Calculated properties

the second transition state in the aqueous cleavage of the Si-O bond of Si(OSiH3)2(OH)-OH (a cluster model of SiO2) by HF with HCl, 3 further explicit waters, etchant at 1 mol/L, its parts already together, associative path; at this point: Si-O breaks
functional: ωB97M-V/SMD//B3LYP-D4
Si-O WBO (bond to leaving group): 0.20
IAO atomic charge at the Si centre: 1.97 e
IAO charge on the leaving O: -0.74 e